Computed values

formula & space group & case & method & remark & result \\
\hline
hydrogenated amorphous silicon carbon nitride (SiCN:H) with 39 at.% H (model composition Si$_{36}$N$_{22}$C$_{28}$H$_{54}$) & - & reaction Si-N + H2S → Si-SH + H-N of one molecule with one Si-N bond, for one typical 1.73 Å bond joining the target Si (neighbors: 2 N, 2 C) to the leaving N (neighbors: 1 H, 2 Si, angles to this bond 121° and 123°) & rev-vdW-DF2 on r2SCAN+rVV10 geometries & not checked against measurements; the glass is a bond-switching model & relative energy ΔE of the reactant complex (free gas + empty glass = 0) -0.27 eV \\
GaAs (F-43m) with Si on 6.25% of the Ga sites (1.4×10²¹ cm⁻³) & - & periodic array of neutral dopants, at the undoped r2SCAN lattice, no spin-orbit coupling & HSE06 on r2SCAN geometries & not checked against measurements & dopant-induced VB edge shift (host-core reference) -0.095 eV; VBM spectral weight 98 %; projection of the VBM state onto Si 0.8 %; ΔE$_C$ on doping (host-core aligned) -0.180 eV; conduction-band-edge spectral weight after doping 96 %; Si contribution to the conduction band minimum 4.6 % \\
wz-Ga$_{0.75}$Sc$_{0.25}$N with a cation-site Al concentration of 16.7% & - & zero pressure, single Ga$_{28}$Sc$_{12}$Al$_8$N$_{48}$ SQS realization, lowest switching path found with all atoms free to move independently, 48 f.u. & HSE06 on r2SCAN+rVV10 geometries & not checked against measurements & ΔE$_{sw}$ (switching barrier) 83.3 meV per formula unit \\
orthorhombic SnSr & #63 & r²SCAN geometry, c < a < b setting & r2SCAN+SOC & - & G/A (ballistic) across (111) 0.208 ×10¹⁵ S/m² \\
ZnInGaO4 & R3m & P on In's site, ordered model, charge +2, no free-carrier scattering, 1e20 defects/cm³, averaged over directions & r2SCAN + T-matrix and Boltzmann transport & this method missed its lab check on dopants that give free carriers; the defect's scattering is probably a little low; the real, disordered material conducts heat much less well & κ$_L$ (300 K, boundary MFP 20 nm) 4.80 W/mK; κ$_L$ (300 K, boundary MFP 100 nm) 8.09 W/mK; κ$_L$ (300 K, boundary MFP 1000 nm) 13.7 W/mK \\
AlH$_2$F adspecies on the Al termination of Al$_3$Ta(110) & - & - & detailed balance with unit sticking on RPBE//rev-vdW-DF2 & the same calculation in rev-vdW-DF2 missed its lab check on binding energies & log10(k$_d$/s⁻¹) for desorption at 200 °C 1.1; log10(k$_d$/s⁻¹) for desorption at 300 °C 3.9; log10(k$_d$/s⁻¹) for desorption at 400 °C 5.8 \\
reactant complex of the gas-phase abstraction Ru(chd)(CO)3 + OH → Ru(cyclo[CH2CHCHCHCHCH])(CO)3 + H2O & - & doublet; chd: 1,3-cyclohexadiene & ωB97X-V & - & d(C–H) for the bond broken by the reaction 1.10 angstrom; Mayer bond order for the carbon–hydrogen bond that undergoes cleavage in the reaction 0.93; r(O–H) for the bond made in the reaction 4.48 angstrom; bond order (Mayer) of the O–H bond formed on going from reactants to products 0.00 \\
anatase TiO2 & I41/amd & Ba on Ti's site & r2SCAN with HSE06 band edges & - & ZPL energy for electron capture by the -1 charge state 2.09 eV; relaxation energy E$_{rel}$ (electron capture, initial charge -1) 1.47 eV; average phonon energy for electron capture in charge state -1 66 meV; classical CC-diagram barrier to nonradiative electron trapping by a defect of charge -1 0.06 eV \\
polar orthorhombic (Pca21) ZrO$_2$ with Mg on 3.12% of the cation sites and compensating vacancies on 1.56% of the O sites & - & (111) epitaxial film, +2% biaxial strain, alloy modeled by one Zr$_{31}$MgO$_{63}$ SQS & r2SCAN+rVV10 & not checked against measurements & ε$_r$^S (static, mean) 28.0; ε$_⊥$ (static, normal to the film plane, fixed strain) 27.5; mean electronic dielectric constant 4.97; clamped static relative permittivity along a (long axis) 22.1; ε$_{22}$(0), electronic plus ionic, at fixed strain 29.9; static relative permittivity ε$_r$ along the polar c-axis at constant strain 31.9 \\
BH$_2$ adsorbed on the Rh (211) facet & - & - & rev-vdW-DF2 & this method missed its lab check & formation energy with BH$_3$(g) and H$_2$(g) as reference states -2.59 eV \\
zinc blende GaN with Mg on 16.7% of the cation sites and Nb on 8.33% of the cation sites & - & stress-free, one quasi-random Ga36Mg8Nb4N48 cell & DFT (LDA) & not checked against measurements & ΔE relative to wurtzite 75.2 meV per formula unit \\
In-Ga-Zn oxide (amorphous, 1:1:4 metal atomic ratio) & - & O atom (neighbours Ga at 1.93 Å (which has 3 O), Ga at 1.93 Å (4 O), Zn at 2.00 Å (5 O), Zn at 2.12 Å (4 O); 2.09 Å from the defect) at an O vacancy (charge +1; the missing O was bonded to 2 Ga and 1 Zn; nearest metals Ga at 1.6 Å, Zn at 1.8 Å, Ga at 2.0 Å, Ga at 3.3 Å and Ga at 3.4 Å) & DFT-r2SCAN & a learned potential made the glass; it may ionize in a larger cell; this form is never the stable one in HSE06 & atomic s spin population ρ$_s$ in the PAW sphere 0.007 electrons; p-projected spin density integrated over the atomic PAW sphere 0.030 electrons \\
boron atom adsorbed on the (111) surface of platinum & - & B at its most stable site, 2.1 atoms/nm² & RPBE on rescaled rev-vdW-DF2 geometries & the same calculation in rev-vdW-DF2 missed its lab check on pure metals & B adsorbate formation energy relative to BH$_3$(g) less 3/2 H$_2$(g) (negative means exothermic) -1.36 eV \\
the reaction CH3C(C)NC* → CH3CC* + CN* on Ni(111) & - & - & harmonic transition-state theory on optB88-vdW//rev-vdW-DF2 & the same calculation in rev-vdW-DF2 missed its lab check on barriers & lg(k$_{fwd}$/s⁻¹) at 200 °C 2.6; lg(k$_{fwd}$/s⁻¹) at 300 °C 4.5; lg(k$_{fwd}$/s⁻¹) at 400 °C 5.8; log10 k$_b$ (s⁻¹ per site, unit coverages) at 300 °C 4.4 \\
amorphous In-Ga-Zn oxide (In:Ga:Zn = 5:1:6) & - & O atom (neighbours Zn at 1.99 Å (which has 4 O), Zn at 2.05 Å (4 O), In at 2.12 Å (5 O), In at 2.20 Å (6 O)), defect-free, quenched sample 1, 1 eV broadening, energy scale calibrated to ZnO's measured peak & LAK with a full core hole on r2SCAN geometries & not checked against measurements; a learned potential made the glass & peak absorption cross section at the oxygen K edge (1st peak out of 2) 1.19 Mb; oxygen K-edge photoabsorption cross section at peak 2 of 2 0.72 Mb \\
3C-SiC & F-43m & Pb on Si's site, neutral & r2SCAN + T-matrix and Boltzmann transport & this method missed its lab check & concentration of defects at which the phonon thermal conductivity at 300 K falls by 10% 1.7e+18 cm^-3; concentration of defects at which the phonon thermal conductivity at 300 K falls by 50% 4.1e+19 cm^-3 \\
α-cristobalite SiO$_2$(101) with 4.9 Q³ silanols/nm² & - & N atom (in C9H27N3Sn; bonded to 2 C and Sn) of reacted Sn(iPr)(NMe2)3 (turned into C9H27N3Sn (with H2 from the slab, on O)), adsorption density 0.61 nm⁻² & r2SCAN on r2SCAN+rVV10 geometries & other products may be lower & atoms-in-molecules (AIM) charge on N in the ground state -1.28 e; Bader atomic charge q(N) in the core-hole final state, hole charge counted -1.19 e; core-hole-induced increase in the adsorbate's Bader electron count (overestimates CT) 0.09 \\
wurtzite GaN alloyed with Ca and Si at 8.33% and 8.33% of the cation sites, respectively & - & unstressed, disorder represented by a single Ga$_{40}$Ca$_4$Si$_4$N$_{48}$ quasirandom cell & DFT (LDA) & not checked against measurements & k_t² 2.0 % \\
amorphous Si$_2$N$_2$O surface model with NH$_2$, OH and NH groups at respective areal densities of 1.7, 3.4 and 3.4 nm⁻² & - & reaction O-H* + SiHCl3 → O-SiHCl2* + HCl, A = 1.18 nm² per cell & r2SCAN+rVV10 & this method missed its lab check on barriers; includes a surface proton's move; its edge-sharing tetrahedra may be unusually reactive; one patch of a glass that a learned potential made; the slab has a lower form & activation barrier relative to the adsorbed state 0.33 eV \\
bimolecular gas-phase insertion step SiH$_2$ + Al(CH$_3$)$_2$Cl → Al(SiH$_2$Cl)(CH$_3$)$_2$ & - & - & PBE0-D3(BJ)//ωB97X-D3(BJ) & - & Δ$_r$H(298 K) -165.2 kJ mol⁻¹ \\
peroxide defect (q = +2) formed by hole self-trapping in amorphous In-Zn oxide with In:Zn = 1:3 & - & on atoms within a few Å of an O site at the top of the valence band, originally bonded to Zn at 1.98 Å, Zn at 1.98 Å, In at 2.07 Å, Zn at 2.14 Å & DFT-HSE06 & a learned potential made the glass; not checked against measurements, and a related check on crystals missed; one site in one model & (0/2+) level's depth below the conduction band minimum 1.31 eV; (0/2+) level relative to the valence band maximum 0.83 eV \\
polar orthorhombic (Pca21) Hf0.5Zr0.5O2 with Be on 3.12% of the cation sites and compensating vacancies on 1.56% of the O sites & - & (001) film at +2% biaxial strain, one quasi-random Zr16Hf15BeO63 cell & r2SCAN+rVV10 & not checked against measurements & unit-cell parameter a 5.349 angstrom; cell parameter b 5.139 angstrom; cell parameter c 5.024 angstrom \\
bare β-Si3N4(0001) & - & Cl atom (bonded to Si of the surface) of reacted SiCl4 (split into Cl3Si (on N and Si) and Cl (on Si)), coverage 0.67 per nm² & r2SCAN ΔSCF on r2SCAN+rVV10 geometries & not checked against measurements; the surface is metastable, as it has a lower form; other products may be lower & Cl 2p3/2 core-level shift with respect to Si-bound Cl in gaseous SiCl$_4$ -1.75 eV; Cl 2p3/2 CLS in the initial-state approximation, relative to Cl bonded to Si in isolated SiCl$_4$ molecules -0.45 eV; final-state term of ΔBE(Cl 2p3/2) vs. gas-phase SiCl$_4$ (reference Cl bonded to Si) -1.30 eV \\
aluminum nitride (AlN) & #186 & ordered substitutional alloy with Mn occupying 1/8 of the Al sites, WZ structure, P3m1 Al$_7$MnN$_8$ cell, charge state q = 0, tension ∥ [0001], other σ$_{ij}$ = 0 & RPBE & - & tensile Cauchy stress σ at a strain of 15% 32.3 GPa; tensile Cauchy stress σ at a strain of 15.6% 32.3 GPa; tensile Cauchy stress σ at a strain of 16.2% 32.1 GPa; tensile Cauchy stress σ at a strain of 16.6% 31.0 GPa \\
H-terminated Si(100)-(2×1), one H per surface dimer atom & - & reaction RuCpEt(CO)2 → Ru(C5H5)(CO)2* + Et* (opening one of the surface's Si-Si bonds; RuCpEt(CO)2 = dicarbonyl(cyclopentadienyl)(ethyl)ruthenium), in-plane cell area 1.18 nm², pressure of the gas 10 Pa & transition-state theory on rev-vdW-DF2//r2SCAN+rVV10 & this method missed its lab check on sticking probabilities; with estimated vibrations & base-10 logarithm of the unimolecular rate constant from the adsorbed state in s⁻¹ at 250 °C -6.4 \\
pristine W(110) & - & Cl atom (bonded to Hf, and to W of the surface; one of 3 alike) of intact adsorbed HfCl4, adsorption density 0.88 nm⁻² & r2SCAN ΔSCF on r2SCAN+rVV10 geometries & not checked against measurements & ΔBE(Cl 2p3/2) vs. Cl bonded to Hf in HfCl$_4$(g) (adsorbate-free surface work function Φ added) -2.52 eV; Cl 2p3/2 CLS in the initial-state approximation, relative to Cl bonded to Hf in gas-phase HfCl$_4$, after addition of the adsorbate-free slab's work function 0.13 eV; final-state contribution to the Cl 2p3/2 core-level shift relative to Cl bonded to Hf in gas-phase HfCl$_4$, with the work function of the adsorbate-free surface added -2.65 eV \\
CH$_3$CCH(a) → CH$_3$C(a) + CH(a) at the Si-terminated Mo$_3$Si(110) surface & - & - & harmonic transition-state theory on r2SCAN+rVV10//rev-vdW-DF2 & the same calculation in rev-vdW-DF2 missed its lab check on barriers & lg(k$_{fwd}$/s⁻¹) at 200 °C 1.7; lg(k$_{fwd}$/s⁻¹) at 300 °C 3.8; lg(k$_{fwd}$/s⁻¹) at 400 °C 5.2; log10 k$_b$ (s⁻¹ per site, unit coverages) at 300 °C 7.5; common logarithm of the reaction probability per molecule striking the surface from the gas at 300 °C 0.0 \\
TiAl & P4/mmm & free-standing 0.92 nm thick (111) film, indices of the four-atom cell, 4 atomic layers, 300 K, current along [11-2] & PBEsol on rescaled r2SCAN geometries & not checked against measurements; functionals differ widely on its moments & width-normalized ballistic conductance 6.55 G₀/nm; ballistic conductance per unit cross-sectional area 0.552 ×10¹⁵ S/m²; ballistic conductance per unit area relative to bulk 0.657; (σ/τ)/(σ/τ)_bulk at equal constant τ 0.388; majority-spin fraction of the ballistic conductance 51 % \\
gas-phase formation of Al(CH$_3$)Cl$_2$ and SiCl$_3$CH$_3$ from Al(CH$_3$)$_2$Cl and SiCl$_4$ via ligand exchange & - & - & ωB97X-D3(BJ) & - & entropy of reaction at 298 K and 1 bar 4.7 J/(mol K); ΣZPE(products) − ΣZPE(reactants) 4.4 kJ mol⁻¹ \\
MoI$_3$ adsorbed on the Mo (321) facet & - & - & detailed balance with unit sticking on r2SCAN+rVV10//rev-vdW-DF2 & the same calculation in rev-vdW-DF2 missed its lab check on binding energies; a bond is so stretched that an adsorbate may be little more than its pieces; some starts fell apart, so it may be short-lived & log10(k$_d$/s⁻¹) for desorption at 200 °C -71.2; log10(k$_d$/s⁻¹) for desorption at 300 °C -55.6; log10(k$_d$/s⁻¹) for desorption at 400 °C -44.7 \\
LaRhSn & P-62m & r2SCAN structure & r2SCAN + Boltzmann transport with a constant mean free path & this method missed its lab check & ordinary R$_H$ at 295 K (H ∥ a, low-field limit, negative if electron-like) 0.007 ×10⁻¹⁰ m³/C; low-field ordinary R$_H$ (295 K, H ∥ c) 5.13 ×10⁻¹⁰ m³/C; direction-averaged ordinary low-field Hall coefficient R$_H$ at 295 K (negative for electrons) 1.72 ×10⁻¹⁰ m³/C \\
gaseous SbHF & - & name: fluorohydridoantimony & PBE0-D3(BJ)//ωB97X-D3(BJ) & not checked against measurements & vertical ionization energy 8.78 eV; AIE 8.73 eV; vertical electron affinity EA_v 1.26 eV; adiabatic electron affinity (AEA) 1.34 eV; VDE of the anion 1.40 eV \\